First-principles data

Formula & Space group & System & Functional & Remark & Result \\
\hline
CsK3 intermetallic & P63/mmc, #194 & - & r2SCAN+rVV10 & the magnetic order is undecided & highest magnetic moment on any atom 0.08 μ_B; μ0M 0.02 T; modulus of the electron spin polarization P(EF) 28 % \\
Er2(CN2)NBr & Cmmm & - & HSE06 & 4f levels left out & calculated direct gap Eg^dir 3.72 eV; calculated band gap including spin-orbit coupling 2.88 eV \\
HfSnF6 & Fm-3m & - & r2SCAN0 & - & magnetic moment 0.00 μB per atom \\
MgSc2Te4 & Fd-3m & (311) surface & r2SCAN+rVV10 & - & E_surf 0.64 J/m² \\
YAg16Ga8Al7Te32 & I-4, #82 & - & r2SCAN+rVV10 & - & mean atomic volume 30.6 Å3/atom \\
CuGa14AlO24 & P1 & - & HSE06 & - & calculated bandgap 2.61 eV \\
Hg2SnS2Br2 & P21/c, #14 & (110) face & r2SCAN+rVV10 & - & E_surf 0.30 J/m² \\
stannite Cu2CdSiTe4 & I-42m & - & HSE06 & - & calculated bandgap 1.22 eV \\
garnet-type Ca3Zn3Te2O12 & - & - & r2SCAN+rVV10 & - & magnetic moment 0.00 μB per atom \\
Ba4CeMn3O12 (barium cerium manganese oxide) & R-3m, #166 & - & HSE06 & - & calculated bandgap 3.74 eV \\
Cs2PbO2 (cesium lead oxide) & P-1, #2 & N-on-O substitution & r2SCAN+rVV10, against HSE06's band edges & - & donor energy level below the bottom of the conduction band 2.20 eV; acceptor charge transition level referenced to the VBM 1.53 eV; ionisation energy of the defect's deepest level with respect to the closer band edge 1.17 eV \\
CaScBi intermetallic & I4/mmm, #139 & (001) face & r2SCAN+rVV10 & - & electron work function 2.15 eV \\
GdNi2Zn3 intermetallic & P6/mmm, #191 & - & r2SCAN & - & density 8.57 g/cc; decomposition energy (negative if stable) -16 meV/atom; cohesive energy Ec 3.34 eV atom⁻¹; density of states at the Fermi energy 0.61 per eV per atom \\
Cd3ZnSe4 (cadmium zinc selenide) & P-43m, #215 & - & r2SCAN+rVV10 & - & density 5.56 g/cc; decomposition energy (negative if stable) 8 meV/atom; cohesive energy Ec 2.79 eV atom⁻¹ \\
SnGe3O8 & Immm, #71 & (011) face & r2SCAN & - & E_surf 1.19 J/m² \\
BaZn2O3 (barium zinc oxide) & Cmcm, #63 & (001) face & r2SCAN & - & E_surf 0.79 J/m² \\